DFT results

[HSE06] Y4Zr2C5N (space group Cm): formation energy = -0.55 eV/atom
[mBEEF] strontium tantalum oxide SrTa2O6 (space group P4/mmm): formation energy = -3.22 eV/atom